crystal	space group	system	theory	remark	theoretical E_gap [eV]	experiment
hexagonal AgF	P6₃/mmc, #194	-1.2% biaxial strain in the (0001) plane	DFT (LDA)	doubtful: it relaxed to a cell whose proportions differ from the given one's by over 8%	0.00	unstrained AgF (rocksalt, Fm-3m): band gap 2.8 eV (indirect)
tetragonal VTa₂NbC₄	P4/mmm, #123	on the lattice of TiTa2NbC4	DFT-HSE06	-	0.00	-
RhAu3	Pm-3m	-	PBEsol+DMFT	-	0.00	-
monoclinic ordered Zr₀.₅Ti₀.₅Se₂Br₂	C2, #5	on the lattice of ZrTiS4Br4	HSE06+D3(BJ)	-	1.70	-
InSnSb	P3m1	-	AM05	-	0.00	-
tetragonal CaAuNiGe₂	I4̄m2, #119	-	HISS+SOC	-	0.00	-
orthorhombic Ta₂AlSn₃	Fmm2, #42	-	r2SCAN-L	-	0.00	-
rhombohedral InGa₄PBi₄	R3m, #160	-	DFT-HSE06	-	0.00	-